Calculated properties

Si(111) with a single hydrogen atom chemisorbed on each first-layer silicon atom, etch step (*Si)GeH2Cl + HF(g) → *SiH + GeH2ClF(g) (HF breaking the last Ge-Si back bond), supercell cross-section 1.15 nm² by r²SCAN+rVV10 (remark: its k-points omit Γ, so the gap may be too wide) -> lowest unoccupied level of the slab (after the step, with any gaseous product gone, relative to vacuum) -3.62 eV
Si0.5Ge0.5(100), with OH on each dimer's Si and H on its Ge, on alternate sides of the row, etch step (*Ge)2(*GeH)Si(OH) + HF(g) + HF(g) → (*Ge)2(*GeH)SiF + HF(g) + H2O(g) (HF replacing OH, with a second HF as the proton's relay), at the Si that starts bonded to O at 1.66, Ge at 2.39, Ge at 2.39 and Ge at 2.46 Å, whose 1.66 Å bond breaks, 1.22 nm² cell by r²SCAN+rVV10 (remark: its k-points omit Γ, so the gap may be too wide; one random arrangement of the alloy) -> lowest unoccupied level of the slab (after the step, with any gaseous product gone, relative to vacuum) -3.44 eV
α-cristobalite SiO2(101) with 4.9 single silanols per nm², reaction O-H* + SiH3(NSi2H6) → O-SiH2(NSi2H6)* + H2 (first ligand exchange), 1.63 nm² cell by HSE06-D3(BJ)//r²SCAN+rVV10 -> lowest unoccupied level of the slab (after the step, with any gaseous product gone, relative to vacuum) -1.28 eV
hydrogen-passivated Ge(100)-2×1 surface with one hydrogen atom on each dimer atom, etch step (*Ge)2(*GeH)GeF + HF(g) + H2O(g) → (*Ge)2GeF2 + *GeH2 + H2O(g) (HF breaking the Ge-Ge dimer bond, with H2O as the proton's relay), supercell cross-section 1.28 nm² by r²SCAN+rVV10 (remark: its k-points omit Γ, so the gap may be too wide) -> lowest unoccupied level of the slab (after the step, with any gaseous product gone, relative to vacuum) -3.79 eV
β-Si$_{3}$N$_{4}$(0001) surface with 6.0 NH$_{2}$/nm² and 6.0 NH/nm², reaction N-SiH2(NEt2)* + N → N-SiH2(NEtCHMe)* + NH (hydrogen abstraction by a radical; following N-H* + SiH2(NEt2)2 → N-SiH2(NEt2)* + HNEt2; the grafted Si is bonded to one NH of the surface), slab area 1.50 nm² per cell by HSE06-D3(BJ)//r²SCAN+rVV10 -> lowest unoccupied level of the slab (after the step, with any gaseous product gone, relative to vacuum) -0.91 eV
(NH$_{2}$ + H)/AlN(10$\bar{1}$0) at a coverage of one NH$_{2}$ on each surface Al and one H on each surface N, reaction N-H* + GaMe3 → N-GaMe2* + CH4 (first ligand exchange), slab area 0.93 nm² per cell by HSE06-D3(BJ)//r²SCAN+rVV10 -> lowest unoccupied level of the slab (after the step, with any gaseous product gone, relative to vacuum) -1.12 eV
4H-SiC(0001), with one H on each top Si atom, etch step (*C)3SiH + HF(g) + HF(g) → (*C)3SiF + HF(g) + H2(g) (HF replacing H, with a second HF as the proton's relay), 0.98 nm² cell by HSE06-D3(BJ)//r²SCAN+rVV10 (remark: on the hexagonally stacked one of this polytype's two terraces) -> lowest unoccupied level of the slab (after the step, with any gaseous product gone, relative to vacuum) -3.29 eV